Simulation summary

| Compound | Symmetry | System | Method | Result |
|---|---|---|---|---|
| indium(III) arsenide | F-43m, cubic | (100) equi-biaxial tensile straining with free Poisson relaxation perpendicular to the plane | RPBE | average biaxial true stress at 0.8% equibiaxial strain 0.51 GPa; average biaxial true stress at 2% equibiaxial strain 1.24 GPa; average biaxial true stress at 4% equibiaxial strain 2.31 GPa; average biaxial true stress at 6% equibiaxial strain 3.26 GPa; average biaxial true stress at 8% equibiaxial strain 4.09 GPa; average biaxial true stress at 10% equibiaxial strain 4.78 GPa |
| CdTe | F-43m | in biaxial tension in (111), equal strains in the plane, free along its normal | r²SCAN | average biaxial true stress at 12% equibiaxial strain 5.85 GPa; average biaxial true stress at 14% equibiaxial strain 6.25 GPa |